Formula; Symmetry; Case; Theory; Remark; Maximum local spin moment [Bohr magnetons]
NiV2O6; Amm2; -; mBEEF; -; 1.681
cobalt vanadium oxide CoVO4; Cmcm, orthorhombic; (110) slab, 13.5 Å film; r2SCAN+rVV10; doubtful: the run may have ended in a false, metastable or unconverged electronic or spin state; 3.014
sodium praseodymium oxide NaPrO2; I41/amd, tetragonal; -; PBE0; -; 1.893
magnesium vanadium oxide Mg4VO5; I4/m, tetragonal; (001) slab, 4.2 Å film; HSE06 hybrid DFT; not the ground state; 2.408
Li2ReBr6; P-31m; sheet, 2 layers; DFT-LDA; not the ground state; 2.256
NiSe2V2O10; P-1, triclinic; -; DFT-LDA; -; 1.420
BaN3Cl; P21/m, monoclinic; neutral V_N (2-fold site), 30-atom cell; DFT (PBEsol); doubtful: the result may have an error that comes from the set-up or the analysis; 0.150
intermetallic MnPd2Ga; -; (100) surface slab, about 8 Å thick ({110} on the underlying tetragonal axes), with Cd for the outermost Ga; DFT (PBEsol); -; 4.088